First-principles data

r2SCAN+rVV10 shifted to the HSE06 gap gives Ba3PdAs2 (Pnma) a calculated absorption onset energy minus bandgap of 0.11 eV, a lowest photon energy with direct absorption coefficient α_dir ≥ 10 μm⁻¹ of 1.69 eV, a direct contribution to the absorption coefficient at 589 nm of 19 per μm and an ideal solar cell efficiency for a 0.5 μm thick absorber with direct absorption only of 23.7 %. r2SCAN+rVV10 gives C₁₄H₃₈N₄NiO₁₀ (#2) a net magnetization of 0.0 μB per atom.